First-principles data

Calculations on an In atom (with a share of the trapped electrons; neighbours O at 2.16, 2.28, 2.37 and 2.57 Å; nearest metal Zn at 2.99 Å; 2.62 Å from the defect) at interstitial H (charge -1; as a hydroxyl; nearest metals In at 2.4 Å, In at 2.6 Å, Zn at 2.6 Å, Zn at 2.8 Å and Ga at 2.9 Å) in amorphous InGaZnO4 (cooled at 270 K/ps) with r2SCAN (remark: a learned potential made the glass; it may ionize in a larger cell; metals trap two of the electrons, and in HSE06 such forms are almost never as stable as charge +1; includes a lasting rearrangement of the glass) yield a gain of s electrons in the atom's sphere (relative to the same atom without the defect) of 0.27.
Calculations on an In atom (with a share of the trapped electrons; neighbours O at 2.05, 2.23, 2.25 and 2.27 Å; nearest metal Ga at 2.84 Å; 1.78 Å from the defect) at an O vacancy with one H 2.0 Å away (charge -1; as H on metal; the missing O was bonded to 3 In and 1 Ga; the metals nearest to the vacant site are Ga at 1.8 Å, In at 1.8 Å, In at 2.2 Å, In at 2.4 Å and Ga at 3.8 Å) in amorphous In-Ga-Zn oxide (In:Ga:Zn = 3:2:1) with r2SCAN (remark: a learned potential made the glass; it may ionize in a larger cell; metals trap two of the electrons, and in HSE06 such forms are almost never as stable as charge +1) yield a gain of s electrons in the atom's sphere (relative to the same atom without the defect) of 0.13.
With r2SCAN, we obtain for an In atom (with a share of the trapped electrons; neighbours O at 2.14, 2.21 and 2.22 Å; nearest metal In at 2.86 Å; 5.94 Å from the defect) at interstitial H (charge -1; as a hydroxyl; nearest metals Ga at 2.4 Å, Ga at 2.5 Å, Ga at 2.6 Å, Ga at 3.0 Å and In at 3.1 Å) in amorphous phase of In-Ga-Zn-O with 1:4:1 cation stoichiometry (remark: a learned potential made the glass; metals trap two of the electrons, and in HSE06 such forms are almost never as stable as charge +1) a gain of s electrons in the atom's sphere (relative to the same atom without the defect) of 0.21.
With r2SCAN, we obtain for an In atom (with a share of the trapped electrons; neighbours O at 2.13 and 2.17 Å; nearest metal Ga at 2.98 Å; 1.79 Å from the defect) at an O vacancy (charge 0; the missing O was bonded to 2 In and 2 Ga; nearest metals In at 1.8 Å, Ga at 2.1 Å, Ga at 2.1 Å, In at 2.6 Å and Ga at 3.3 Å) in indium gallium oxide (amorphous, 1 In per 2 Ga) (remark: a learned potential made the glass) a gain of s electrons in the atom's sphere (relative to the same atom without the defect) of 0.36.
With r2SCAN, we obtain for a Ga atom (with a share of the trapped electrons; neighbours O at 1.87, 1.98 and 2.02 Å; nearest metal Ga at 2.55 Å; 1.49 Å from the defect) at an O vacancy (charge 0; the missing O was bonded to 3 Ga; nearest metals Ga at 1.5 Å, Ga at 1.7 Å, Ga at 2.9 Å, Ga at 3.0 Å and Zn at 3.5 Å) in gallium zinc oxide (amorphous, 5 Ga per 1 Zn) (remark: a learned potential made the glass) a gain of s electrons in the atom's sphere (relative to the same atom without the defect) of 0.12.
Calculations on an In atom (with a share of the trapped electrons; neighbours O at 2.16, 2.16, 2.21, 2.23 and 2.26 Å; nearest metal Ga at 2.93 Å; 3.87 Å from the defect) at interstitial H (charge -1; as a hydroxyl; nearest metals In at 2.4 Å, Ga at 2.5 Å, In at 2.5 Å, In at 2.6 Å and Zn at 2.7 Å) in amorphous phase of In-Ga-Zn-O with 4:1:1 cation stoichiometry with r2SCAN (remark: a learned potential made the glass; it may ionize in a larger cell; metals trap two of the electrons, and in HSE06 such forms are almost never as stable as charge +1; includes a lasting rearrangement of the glass) yield a gain of s electrons in the atom's sphere (relative to the same atom without the defect) of 0.06.
With r2SCAN, we obtain for an In atom (with a share of the trapped electrons; neighbours O at 2.13, 2.22, 2.29 and 2.34 Å; nearest metal Zn at 2.55 Å; 1.93 Å from the defect) at an O vacancy with one H 4.0 Å away (charge -1; as H on metal; the missing O was bonded to 4 Zn; the metals nearest to the vacant site are In at 1.9 Å, Zn at 2.0 Å, Zn at 2.0 Å, Zn at 2.0 Å and In at 3.2 Å) in indium zinc oxide (amorphous, 1 In per 5 Zn) (remark: a learned potential made the glass; it may ionize in a larger cell; metals trap two of the electrons, and in HSE06 such forms are almost never as stable as charge +1) a gain of s electrons in the atom's sphere (relative to the same atom without the defect) of 0.15.
Calculations on an In atom (with a share of the trapped electrons; neighbours O at 2.10, 2.16, 2.16 and 2.58 Å; nearest metal In at 2.75 Å; 3.05 Å from the defect) at interstitial H (charge -1; as a hydroxyl; nearest metals In at 2.6 Å, In at 2.7 Å, In at 2.7 Å, In at 2.9 Å and In at 2.9 Å) in amorphous-phase In₂O₃ with r2SCAN (remark: a learned potential made the glass; metals trap two of the electrons, and in HSE06 such forms are almost never as stable as charge +1; includes a lasting rearrangement of the glass) yield a gain of s electrons in the atom's sphere (relative to the same atom without the defect) of 0.09.